gas-phase dissociative electron attachment e⁻ + MnMe(CO)3 → Mn(CO)3 + CH3⁻ | CCSD(T)//ωB97X-D3(BJ) (remark: not checked against measurements; some of this molecule's thresholds have a large triples correction; a ground state's spin is unsure; spin-contaminated) | thermodynamic threshold energy at 0 K 2.48 eV
gas-phase dissociative ionization e⁻ + BMe3(PMe3) → BMe3⁺ + PMe3 + 2 e⁻ | B2GP-PLYP-D3(BJ)//ωB97X-D3(BJ) (remark: not checked against measurements) | thermodynamic threshold energy at 0 K 10.53 eV
loss of Cl⁻ from BCl₂(NiPr₂) on gas-phase electron attachment to leave neutral BCl(NiPr₂) | ωB97M-V//ωB97X-D3(BJ) (remark: not checked against measurements) | thermodynamic threshold energy at 0 K 1.57 eV
gas-phase dissociative ionization e⁻ + As(NEtMe)2(OH) → As(NEtMe)(OH) + NEtMe⁺ (rearranged) + 2 e⁻ | r²SCAN-D4//ωB97X-D3(BJ) (remark: not checked against measurements) | thermodynamic threshold energy at 0 K 7.66 eV
gas-phase dissociative ionization e⁻ + CoCp(CO)(CNMe) → CoCp(CNMe) + CO⁺ + 2 e⁻, CNMe: methyl isocyanide | B2GP-PLYP-D3(BJ)//ωB97X-D3(BJ) (remark: not checked against measurements) | thermodynamic threshold energy at 0 K 16.38 eV
the gas-phase dissociative ionization e⁻ + Si(NMe2)2(NEtMe) → Si(NMe2)(NEtMe) + NMe2⁺ (rearranged) + 2 e⁻ | ωB97M-V//ωB97X-D3(BJ) (remark: not checked against measurements) | thermodynamic threshold energy at 0 K 7.63 eV
the gas-phase dissociative ionization e⁻ + Si(NMe2) → Si + NMe2⁺ (rearranged) + 2 e⁻ | r²SCAN-D4//ωB97X-D3(BJ) (remark: not checked against measurements) | thermodynamic threshold energy at 0 K 9.79 eV
gas-phase ion-pair formation e⁻ + HNsBu2 → CH3CH2CHNHCH(CH3)CH2CH3⁺ + CH3⁻ + e⁻, parent molecule: di-sec-butylamine | CCSD(T)//ωB97X-D3(BJ) (remark: not checked against measurements) | thermodynamic threshold energy at 0 K 8.34 eV
gas-phase dissociative ionization e⁻ + YPhCl2 → YPhCl⁺ + Cl + 2 e⁻ | PBE0-D3(BJ)//ωB97X-D3(BJ) (remark: not checked against measurements) | thermodynamic threshold energy at 0 K 11.06 eV
electron-impact ionization of the gaseous pyridine adduct of Mo(CO)₄ yielding the pyridine cation, neutral Mo(CO)₄ and 2 electrons, py: pyridine | B2GP-PLYP-D3(BJ)//ωB97X-D3(BJ) (remark: not checked against measurements) | thermodynamic threshold energy at 0 K 10.76 eV
gas-phase dissociative ionization e⁻ + Cr(CO)4(CNMe) → Cr(CO)4⁺ + CNMe + 2 e⁻, CNMe: methyl isocyanide | ωB97M-V//ωB97X-D3(BJ) (remark: far from the other functionals; a ground state's spin is unsure) | thermodynamic threshold energy at 0 K 7.98 eV
the gas-phase dissociative ionization e⁻ + SiMe3(hfac) → SiMe3 + hfac⁺ (rearranged) + 2 e⁻, hfac: hexafluoroacetylacetonato | B2GP-PLYP-D3(BJ)//ωB97X-D3(BJ) (remark: not checked against measurements) | thermodynamic threshold energy at 0 K 14.72 eV
gas-phase dissociative ionization e⁻ + Sc(NH2)(NEtMe)2 → Sc(NEtMe)2 + NH2⁺ + 2 e⁻ | B2GP-PLYP-D3(BJ)//ωB97X-D3(BJ) (remark: not checked against measurements) | thermodynamic threshold energy at 0 K 15.41 eV
gas-phase dissociative ionization e⁻ + Co(NMe2) → Co + NMe2⁺ (rearranged) + 2 e⁻ | B2GP-PLYP-D3(BJ)//ωB97X-D3(BJ) (remark: not checked against measurements; a ground state's spin is unsure) | thermodynamic threshold energy at 0 K 7.57 eV
the gas-phase dissociative electron attachment e⁻ + NbPhF4 → NbPhF3⁻ + F | B2GP-PLYP-D3(BJ)//ωB97X-D3(BJ) (remark: not checked against measurements; a ground state's spin is unsure) | thermodynamic threshold energy at 0 K 4.16 eV
gas-phase dissociative ionization e⁻ + BMe2(dmae) → BMe2 + dmae⁺ (rearranged) + 2 e⁻, dmae: 2-dimethylaminoethoxo | PBE0-D3(BJ)//ωB97X-D3(BJ) (remark: not checked against measurements) | thermodynamic threshold energy at 0 K 10.49 eV